DFT results

DFT-r2SCAN run on CaPt₃ZnAl (P2/m) finished: electronic density of states near the Fermi level (within about 0.2 eV) = 0.336 states/eV per atom